Formula, Space group, Method, ρ_calc [g/cm3], Energy relative to competing phases [meV per atom], Cohesion energy [eV atom⁻¹], measured
cubic Ba2InSbO6, Fm-3m, r2SCAN meta-GGA, 7.07, -72, 4.99, Ba2InSbO6 (tetragonal): density 7.33 g/cm³